[harmonic transition-state theory on RPBE//rev-vdW-DF2] the reaction Ru(acac)3* → Ru(acac)2* + acac* on Al-terminated RuAl(100) precovered with 14.9 Al per nm², 1.61 nm² cell, acac: acetylacetonate (remark: the layer is metastable; may be too fast, as any rise to the separated fragments isn't counted): base-10 logarithm of the forward reaction rate constant in s⁻¹ at 200 °C = 12.3, base-10 logarithm of the forward reaction rate constant in s⁻¹ at 300 °C = 12.5, base-10 logarithm of the forward reaction rate constant in s⁻¹ at 400 °C = 12.6, log10 of the reactive sticking coefficient at 300 °C = -2.4
[one-shot HSE06 on r²SCAN+rVV10 orbitals and geometries] polar o-phase (Pca21) ZrO2 (001) film with 6 layers of metal ions and vacuum on both sides, polar axis c, 1×2 cell, with 2 × (OH⁻ added on the positive face and H⁺ added on the negative face), doped with 1 La for Zr and 1 interstitial H per 53 Å² cell, dopants in the outermost cation layer at the polarization's positive face (remark: not checked against measurements): solution energy E_sol referenced to h-La2O3, H2O and m-ZrO2 = -1.637 eV per La
[PBEsol] polar orthorhombic (Pca21) ZrO2 with Zn on 3.12% of the cation sites and Mo on 3.12% of the cation sites, stress-free, one quasi-random Zr30ZnMoO64 cell, uniform polarization reversal through the tetragonal structure (remark: the same calculation in r2SCAN+rVV10 missed its lab check; real films switch at far lower fields): intrinsic coercive field from the maximum slope of the switching path, forward = 7.0 MV/cm, Ec,int from the path's maximum slope, backward direction = 7.1 MV/cm
[harmonic transition-state theory on rev-vdW-DF2] (CH3)2NNH2(ads) → CH3N(CH2)NH2(ads) + H(ads) on Rh(111) at a F precoverage of 9.9 nm⁻², 1.01 nm² cell (remark: this method missed its lab check on clean surfaces' barriers; any barrier to entering the layer is left out; may be too fast, as any rise to the separated fragments isn't counted): log10 of the unblocked reaction probability per gas-surface encounter at 300 °C (no blocking by the layer) = 0.0
[r²SCAN+rVV10//rev-vdW-DF2] ethyl-to-ethylene step CpRu(CO)2Et* → CpRu(CO)2(C2H4)* + H* on Ru(10-15) with a precoverage of 4.1 C2H5 per square nanometre, 1.69 nm² cell (remark: the same calculation in rev-vdW-DF2 missed its lab check on clean surfaces' barriers): activation barrier relative to the adsorbed reactant = 1.13 eV
[PBEsol] yttrium-doped Hf0.5Zr0.5O2 in the polar Pca2_1 phase, Y on 12.5% of cation sites with compensating V_O on 3.12% of O sites, (001) film at +2% biaxial strain, one quasi-random Hf14Zr14Y4O62 cell, uniform polarization reversal with oxygen crossing the cation planes, through Pbcm (remark: not checked against measurements): polarisation switching barrier = 169.2 meV per formula unit, energy of the polarization-reversed state with respect to the starting state, for a fixed dopant arrangement = 19.6 meV per formula unit, spontaneous polarization Ps (half the switched charge along c) = 70.1 μC/cm²
[LAK on r²SCAN geometries] Sb-doped InP (F-43m, 6.25% of P sites substituted, 1.2×10²¹ cm⁻³), periodic array of neutral dopants, at the undoped r2SCAN+rVV10 lattice, no spin-orbit coupling (remark: not checked against measurements): doped-to-undoped conduction band velocity ratio at the filling level for one electron per dopant, corrected for supercell band folding = 1.02, conduction-band unfolding weight at the nominal Fermi energy for one electron per impurity = 86 %, relative Sb weight in conduction-band states at the one-electron-per-dopant filling level = 1.4 %, wavefunction weight of the undoped conduction band on the replaced atom, at the nominal Fermi level for one electron per impurity atom = 2.6 %
[LAK on r²SCAN geometries] amorphous indium zinc oxide with an atomic In:Zn ratio of 1:2, Zn atom (bonded to 5 O; 3.86 Å from the defect) at interstitial H (charge -1; as H on metal; nearest metals Zn at 1.6 Å, In at 1.9 Å, Zn at 2.1 Å, Zn at 2.6 Å and Zn at 3.2 Å) (remark: such values missed their lab check; a learned potential made the glass; usually not the lowest form at this charge): QCC C_Q for Zn-67 = -29.7 MHz
[HSE06] amorphous InGaZnO4 (cooled at 270 K/ps), O vacancy holding one H (charge 0; as H on metal; the missing O was bonded to 2 In, 1 Ga and 1 Zn; nearest metals Ga at 1.8 Å, Zn at 2.0 Å, In at 2.3 Å, In at 3.6 Å and In at 3.7 Å) (remark: not checked against measurements; a learned potential made the glass): Eq − ½(E_(q−1) + E_(q+1)) (> 0: charge state q never stable) = 1.07 eV
[r²SCAN] 4H-silicon carbide (P63mc), silicon–oxygen complex (Si_C–O_i), in its lowest form at each charge (remark: not checked against measurements): lowest principal value of the elastic dipole tensor for q = +2, EF = E_VBM (positive = expansive) = 6.1 eV, P2 (principal elastic dipole components ordered P1 ≤ P2 ≤ P3, positive = expansive), q = +2, EF = E_VBM = 27.6 eV, largest principal value of the elastic dipole tensor in charge state +2 with the Fermi level at the VBM (positive for lattice expansion) = 40.9 eV
[TASK on r²SCAN geometries] cubic BN (F-43m) with Ge on 6.25% of the B sites (5.3×10²¹ cm⁻³), periodic array of neutral dopants, at the undoped r2SCAN lattice, no spin-orbit coupling (remark: not checked against measurements): mean energy of the Ge s level in the conduction band (above the valence band edge) = 8.36 eV, bottom of the Ge s level in the conduction band (above the valence band edge) = 8.22 eV, top of the Ge s level in the conduction band (above the valence band edge) = 8.44 eV, filling of the Ge s level in the conduction band = 0.0 %, share on Ge of the Ge s level in the conduction band = 33 %
[optB86b-vdW on r²SCAN geometries] cubic ZrC (zirconium monocarbide) (Fm-3m), tin diffusion via vacancies, on C's site, paired with a vacancy of C, rich limits set by the pure elements or spontaneous vacancies, ignoring other compounds (remark: the same calculation in r2SCAN missed its lab check; diffusion in real samples may be far faster): activation energy of diffusion with equilibrium vacancies, Zr-rich = 2.99 eV, activation energy of diffusion with equilibrium vacancies, C-rich = 4.18 eV
[HISS] interstitial H in amorphous In2O3 (in cells of 150 atoms), mean over sites (remark: a learned potential made the glass; not checked against measurements): depth of the (+1/-1) level below the conduction band edge with only the hydride included in charge state -1 = -1.18 eV
[ωB97M-V with measured sublimation enthalpies and rev-vdW-DF2's formation energy of the solid] reaction 5 MoCl5(g) + 37/4 SiH2Cl2(g) → Mo5Si3(s) + 25/4 SiCl4(g) + 37/2 HCl(g) (remark: this method missed its lab check): ΔH_rxn(298 K) = -14.39 eV
[HSE06] alpha-quartz silicon dioxide, sulfur–oxygen complex (S_O–O_i), charge +1, spin 1/2, about C1 symmetry, nucleus: O with 2 Si at 1.59 to 1.63 Å, 2.93 Å from the atom with the most spin: ¹⁷O isotropic hyperfine coupling constant = -1.93 MHz, anisotropic ¹⁷O hyperfine coupling constant b (A∥ = a + 2b) = -2.48 MHz, electric quadrupole interaction constant eQV_zz/h of O-17 = -4.98 MHz, η = 0.16, Voronoi spin population of the atom = 0.014 electrons, p-orbital spin population in the atom's PAW sphere = 0.011 electrons
[harmonic transition-state theory on r²SCAN+rVV10//rev-vdW-DF2] reaction Mo((CH3)3CN)2(N(CH3)2)2* → Mo((CH3)3CN)(N(CH3)2)2* + (CH3)3CN* on Mo(321) precovered with 5.4 CH3 per nm², 1.67 nm² cell (remark: the same calculation in rev-vdW-DF2 missed its lab check on clean surfaces' barriers; the layer rearranges into a higher form than its reference, and a lower one may exist; an adsorbed state may be short-lived; the barrier may be far too high, as the path may not begin at the reactant's lowest pose; the search may have missed a lower arrangement of the layer; no saddle was found on the path; may be too fast, as any rise to the separated fragments isn't counted): base-10 logarithm of the forward reaction rate constant in s⁻¹ at 200 °C = 5.7, base-10 logarithm of the forward reaction rate constant in s⁻¹ at 300 °C = 6.8, base-10 logarithm of the forward reaction rate constant in s⁻¹ at 400 °C = 7.6
[r²SCAN] amorphous In-Ga-Zn oxide (In:Ga:Zn = 5:1:3), Ga atom (bonded to 4 O; 3.08 Å from the defect) at an O vacancy holding one H (charge -1; as H on metal; the missing O was bonded to 4 In; nearest metals In at 1.8 Å, In at 1.9 Å, In at 2.1 Å, In at 2.8 Å and Ga at 3.7 Å) (remark: not checked against measurements; a learned potential made the glass; it may ionize in a larger cell; metals trap two of the electrons, and in HSE06 such forms are almost never as stable as charge +1; without the cell's charged background, about 0.2 eV higher per unit of positive charge; with the core hole its sign may differ): initial-state chemical shift of the Ga 1s binding energy from its mean in the defect-free film = -0.01 eV, change in the atom's initial-state Ga 1s binding energy on introducing the defect = -0.12 eV
[RPBE//r²SCAN+rVV10] Si(100)-(2×1):Br with one Br per dimer atom, etch step (*Si)2(*SiBr)SiBr + HF(g) → (*Si)2SiBrF + *SiHBr (HF breaking the Si-Si dimer bond), 1.18 nm² cell (remark: r2SCAN+rVV10 missed its lab check on barriers): E_act (adsorbed reactants → TS) = 2.01 eV, transition-state energy relative to the separated reactants = 2.34 eV, Ea (reverse) = 1.77 eV, effective barrier (largest energy rise from an earlier to a later state along the pathway) = 2.34 eV
[binary-encounter-Bethe (BEB) theory on G0W0 levels//ωB97X-D3(BJ)] gaseous In(OH)2, name: dihydroxoindium (remark: not checked against measurements): electron-impact total ionization cross section (TICS) at 10 eV = 0.115 Å², electron-impact total ionization cross section (TICS) at 12 eV = 0.424 Å², electron-impact total ionization cross section (TICS) at 15 eV = 1.39 Å², electron-impact total ionization cross section (TICS) at 20 eV = 3.06 Å², electron-impact total ionization cross section (TICS) at 30 eV = 5.40 Å², electron-impact total ionization cross section (TICS) at 50 eV = 7.81 Å²
[r²SCAN] tetragonal P42/nmc Hf0.25Zr0.75O2 with Ti substituting 6.25% of the cations, stress-free, one quasi-random Zr23Hf7Ti2O64 cell (remark: the same calculation in r2SCAN+rVV10 missed its lab check; the cell is held, and may deform if free): mean static dielectric constant at fixed strain = 64.3, smallest principal static relative permittivity, strain-clamped = 18.4, ε2^S (static, ε1^S ≤ ε2^S ≤ ε3^S, principal values) = 77.2, highest principal static k value at fixed strain = 97.2
[PBEsol] 3-atom Mo nanocluster on W(110) with O occupying threefold hollows in a (2×1) superstructure at 50% of a monolayer, lowest form found, including any reaction with the surface (remark: the same calculation in r2SCAN+rVV10 missed its lab check; it reacts with the surface, and a lower structure may well be missing): Eb/n relative to isolated adatoms (positive = attractive) = 1.24 eV
[DD-r²SCAN] cubic boron arsenide (F-43m), arsenic–beryllium complex (As_B–Be_B), in its lowest form at each charge (remark: not checked against measurements): relaxation volume at charge -1, Fermi level at the top of the valence band = 23.2 Å³, ΔV_rel (q = -1, EF = EC) = 24.2 Å³, minimum dE_f/dε over defect orientations for biaxial tensile strain in the (001) plane, q = -1, EF at the VBM = -331 meV/%, largest (most positive) strain derivative of the formation energy among defect orientations, (001) biaxial tension, charge state -1, Fermi level at the valence band maximum = -304 meV/%, strain derivative of the defect formation energy for uniaxial stress along [110] (tensile strain positive), charge state -1, EF at the VBM, minimum over defect orientations = -191 meV/%, max ∂E_form/∂ε for [110] uniaxial stress, tension positive, maximum taken over orientations, charge state q = -1, εF = VBM = -119 meV/%
[r²SCAN-D4//ωB97X-D3(BJ)] reactant complex of the gas-phase protolysis Ir(acac)(cod) + CH3CH(CH3)OH → Ir(CH3CH(CH3)O)(cod) + Hacac, singlet; Hacac: acetylacetone (enol), acac: acetylacetonate, cod: 1,5-cyclooctadiene (remark: not checked against measurements): enthalpy relative to the separated reactants at 298 K = -32.4 kJ/mol
[harmonic transition-state theory on rev-vdW-DF2] reaction Ir(EtCp)(chd)* → Ir(EtCp)* + chd* on Ir(211) precovered with 7.7 NH per nm², 1.82 nm² cell, chd: 1,3-cyclohexadiene (remark: this method missed its lab check on clean surfaces' barriers; the barrier may be too high, as the path starts above the reactants' lowest state; may be too fast, as any rise to the separated fragments isn't counted): log10 of the unblocked reaction probability per gas-surface encounter at 300 °C (no blocking by the layer) = -0.5